First-principles data

With r²SCAN, we obtain for quicklime (CaO) (Fm-3m) (under (111)[11-2] shear, all other stress components relaxed) a distance between the Ca-O neighbours that the load stretches most (at 17.5% shear strain) of 2.525 Å.